Compound & Space group & Method & Result \\
\hline
Bi$_{2}$GeSe$_{4}$ & R$\bar{3}$m & r2SCAN+rVV10 & nearest neighbours (Ge–Se) 2.83 Å; nearest neighbours (Bi–Se) 2.84 Å \\
HfNbN & P4/nmm & r²SCAN & nearest neighbours (Hf–N) 2.19 Å; nearest neighbours (Nb–N) 2.21 Å \\
BaMg$_{2}$Zn$_{2}$Ge$_{2}$ & R$\bar{3}$m & r²SCAN & nearest neighbours (Mg–Zn) 2.68 Å; nearest neighbours (Zn–Ge) 2.70 Å; nearest neighbours (Ba–Ge) 3.42 Å \\
Zr$_{6}$RhAl$_{2}$ & P$\bar{6}$2m & r²SCAN & nearest neighbours (Zr–Rh) 2.67 Å; nearest neighbours (Zr–Al) 2.96 Å \\